Computed values

* BaZn2AlSi (Fmm2, #42): r²SCAN volume 21.5 Å³/atom
* MgNaAgSnS4 (I-4, #82): vdW-DF-cx (remark: doubtful) hole mass (harmonic mean over directions) 0.784 m_e
* LaScCu2 (Fm-3m): PBEsol lowest optical phonon at the zone centre (negative if imaginary) 59.18 cm⁻¹
* MgCdHgTe3 (Imm2, #44): HSE06 computed band gap 1.46 eV
* CaMg2WO6 (R3): r²SCAN density 5.326 g/cm³, mean distance to the nearest neighbour 1.980 Å, lattice constant a 5.282 Å, lattice constant c 14.27 Å, mean distance from Mg to its 3 nearest neighbours 2.045 Å
* Sr2IrPdN2 (Pmmm, #47): PBEsol density of states within about 0.2 eV of the Fermi level 0.356 states/eV per atom, shear modulus (Hill average) 51.77 GPa, Young's modulus (Hill average) 134.0 GPa, Drude plasma energy (mean over directions) 4.787 eV, resistivity times mean free path, ρλ (mean over directions) 15.16 10⁻¹⁶ Ω m², Poisson's ratio (Hill average) 0.294
* YCrF6 (R-3, #148): r²SCAN+rVV10 largest spin moment on one atom 2.542 μB
* Na3H2At (I4/mmm, #139), under biaxial strain of +2% in the (001) plane: r²SCAN volume 21.8 Å³/atom
* Pt5Ni (Amm2, #38): PET-OMat-S (machine-learned potential) volume 15.0 Å³/atom
* TiTaW4 (Cmmm): WC density of states within about 0.2 eV of the Fermi level 0.674 states/eV per atom
* Ba2CoGa (R3m, #160): HSE06 (remark: without LO-TO splitting) highest zone-center phonon 165 cm-1
* BaMgAg2 (R-3m): HSE03 elastic Debye temperature 182.0 K
* GaAl4BP6 (Cm, #8): PBEsol formation energy -0.41 eV/atom
* Ga2SiS (I-42d, #122): HSE06 (remark: without LO-TO splitting) highest zone-center phonon 414 cm-1
* Ca3Ag (Pm-3m, #221): PBEsol density 3.098 g/cm³, mean distance to the nearest neighbour 3.509 Å, lattice constant a 4.963 Å, mean distance from the Ag site to its 12 nearest neighbours 3.509 Å
* Rh4Bi4SeS3 (R3, #146): r²SCAN formation energy -0.49 eV/atom